Computed values

Formula	Symmetry	Case	Theory	Remark	Result
AlAu	P4/nmm	(001) surface plane, 5.3 Å thick	DFT-HSE06	doubtful	N(E) within ~0.2 eV of E_F 0.236 states/eV per atom
CoGe2RuSr	I-4m2	Va_Ge^0, vs. pure elements, 25 atoms/cell	DFT-PBEsol	-	energy of formation 3.05 eV